crystal  symmetry  case  theory  remark  result
NbS  P3m1  Si substituting for Nb, 1 in 18  hybrid DFT (HSE06)  -  near-Fermi-level density of states (DOS, window half-width ≈ 0.4 eV) 0.482 states/eV per atom
tantalum disilicide  No. 153  Cr-for-Si substitution (CrSi), 1 of 18 replaced  DFT (r2SCAN)  -  near-Fermi-level density of states (DOS, window half-width ≈ 0.4 eV) 0.321 states/eV per atom; near-E_F spin polarization 8.32 %; total spin magnetic moment of the cell 3.255 Bohr magnetons; largest local spin magnetic moment μ_spin 2.974 Bohr magnetons
Sc2AsS  R-3m  -  optB88-vdW  -  near-Fermi-level density of states (DOS, window half-width ≈ 0.4 eV) 0.417 states/eV per atom
L1₂-ordered Pt₃Ag  -  Y-for-Ag substitution (YAg), dopant: Y, 12.5%  DFT (LDA)  -  near-Fermi-level density of states (DOS, window half-width ≈ 0.4 eV) 0.914 states/eV per atom
Ca₂Pd₃Ag  No. 194  neutral Ag-site vacancy (VAg), supercell of 36 atoms  DFT (r2SCAN)  -  near-Fermi-level density of states (DOS, window half-width ≈ 0.4 eV) 0.382 states/eV per atom
LaInAl  No. 62  -  r2SCAN+D3(BJ)+SOC  -  near-Fermi-level density of states (DOS, window half-width ≈ 0.4 eV) 0.638 states/eV per atom
Pd₉CuIn₂  No. 123  neutral Cu-on-Pd antisite (CuPd) (site 2 of 4), supercell of 24 atoms  HISS  -  near-Fermi-level density of states (DOS, window half-width ≈ 0.4 eV) 0.464 states/eV per atom
TiFe₄Au  No. 216  neutral Ti-on-Au antisite (TiAu), supercell of 24 atoms  DFT (r2SCAN)  doubtful  near-Fermi-level density of states (DOS, window half-width ≈ 0.4 eV) 0.658 states/eV per atom; near-E_F spin polarization -48.31 %; total spin magnetic moment of the cell 32.65 Bohr magnetons; largest local spin magnetic moment μ_spin 2.638 Bohr magnetons
HfTa₂SnSe₈  No. 10  neutral Ta-site vacancy (VTa), supercell of 36 atoms  DFT (r2SCAN)  -  near-Fermi-level density of states (DOS, window half-width ≈ 0.4 eV) 0.188 states/eV per atom
ordered PbSi₁.₅Ge₂.₅  No. 44  -  DFT-PBEsol  -  near-Fermi-level density of states (DOS, window half-width ≈ 0.4 eV) 0.133 states/eV per atom; energy relative to the composition-weighted average of PbSi₄ and PbGe₄ in their Imm2 forms -4.345 meV atom⁻¹
La₂YRh₄Sb₃  No. 115  neutral O interstitial (Oᵢ), supercell of 30 atoms  hybrid DFT (HSE06)  -  near-Fermi-level density of states (DOS, window half-width ≈ 0.4 eV) 0.477 states/eV per atom
Y₃CuO  No. 63  neutral O-site vacancy (VO), supercell of 30 atoms  DFT (r2SCAN)  -  near-Fermi-level density of states (DOS, window half-width ≈ 0.4 eV) 0.804 states/eV per atom